r2SCAN meta-GGA predicts that Tb4Zn3Al (Pmmm) has a shear modulus of 37 GPa and a Young's modulus of 93 GPa. Boltzmann equation in r²SCAN gives BiRhO3 (Pnma) a mean width of the phonons, as a share of their frequency, at 300 K by the Boltzmann equation in r2SCAN of 11.40 %. r2SCAN meta-GGA predicts that Zn2MgSe3 (Cc) has a bulk modulus of 59 GPa. r2SCAN meta-GGA gives ordered Mg0.25Cd0.25Zn0.5O (Pmn2_1) a volume of 12.8 Å³ per atom. phonons alone in PBEsol, with the spins held in order, at 300 K predicts that Ga5Mn2Ti (I4/mmm) has a phonon-limited mean free path of electrons at 300 K of 7.9 nm and a phonon-limited resistivity at 300 K of 29.24 μΩ cm. As measured, PdTe (P63/mmc) has a density of 9.18 g/cm³ (kotulskite, nickeline type). DFT (PBEsol) predicts that kotulskite (PdTe) (P6_3/mmc) has a density of 9.24 g/cm³, an energy above competing phases of 2 meV/atom and a states at Fermi level of 0.52 per eV per atom. vdW-DF-cx predicts that Pd3Li4 (R-3m) has a formation energy of -0.32 eV per atom. r2SCAN meta-GGA gives La4Cu2O (I4/mmm) a net magnetic moment of 0.00 μB per atom. r2SCAN meta-GGA gives NaBa4Cd3 (Pmmm) a resistivity at 300 K of 55.3 μΩ cm. Boltzmann equation in r²SCAN predicts that Au4GeO4 (P4_2/n) has a share of the lattice thermal conductivity that is tunnelling between modes at 300 K by the Boltzmann equation in r2SCAN of 5.98 %, a ratio of the best direction's lattice thermal conductivity to the worst's at 300 K by the Boltzmann equation in r2SCAN of 1.36, a lattice thermal conductivity in its worst direction at 300 K by the Boltzmann equation in r2SCAN of 1.81 W/(m K), a mean width of the phonons, as a share of their frequency, at 300 K by the Boltzmann equation in r2SCAN of 1.51 % and a mean lattice thermal conductivity at 300 K by the Boltzmann equation in r2SCAN of 2.25 W/(m K). DFT (PBEsol) predicts that the (311) face of half-Heusler PdMgSb has a surface energy of 1.11 J/m². r²SCAN+rVV10 predicts that the (211) face of chalcopyrite CdGeAs2 has a surface energy of 0.78 J/m². AMSET without the carriers' screening of phonons (r²SCAN's bands fitted to HSE06's, with spin-orbit coupling) predicts that hexagonal Li2O2 (P63/mmc) has a share of polar phonons in the pure crystal's scattering of holes at 600 K of 97 %, a ratio of the best axis's peak power factor with holes at 600 K by AMSET to the worst axis's at that doping of 1.1, a peak power factor with holes at 600 K by AMSET along the best axis of 4.2 μW/(cm K²), a conductivity with 10¹⁹ holes per cm³ at 600 K by AMSET of 1 S/cm and a mobility with 10¹⁹ holes per cm³ at 600 K by AMSET of 1 cm²/(V s). Boltzmann equation in r²SCAN, with Li's mass set to 23 gives PtLi2O2 (Immm) (temperature: 300, mass of: Li, mass: 23.0) a share of the lattice thermal conductivity that is tunnelling between modes at 300 K by the Boltzmann equation in r2SCAN, with one element's mass changed of 2.34 %, a share of the heat-carrying phonons' scattering that is by four-phonon collisions at 300 K by the Boltzmann equation in r2SCAN, with one element's mass changed of 19.3 %, a free path beyond which half of the heat is carried at 300 K by the Boltzmann equation in r2SCAN, with one element's mass changed of 16.6 nm, a lattice thermal conductivity along a at 300 K by the Boltzmann equation in r2SCAN, with one element's mass changed of 16.01 W/(m K), a lattice thermal conductivity along b at 300 K by the Boltzmann equation in r2SCAN, with one element's mass changed of 8.32 W/(m K) and a lattice thermal conductivity along c at 300 K by the Boltzmann equation in r2SCAN, with one element's mass changed of 6.57 W/(m K). DFT (PBEsol) gives zinc-blende MnN a density of 6.17 g/cm³, an energy above competing phases of -91 meV/atom and a states at Fermi level of 0.31 per eV per atom. r²SCAN, for the best-conducting or the mean polarisation predicts that Pd2Sr3P3 (Cmcm) (remark: above a zero of ε1 at 1.17 eV that is too damped to count) has an energy of the lowest plasmon for the best-conducting or the mean polarisation of 14.19 eV.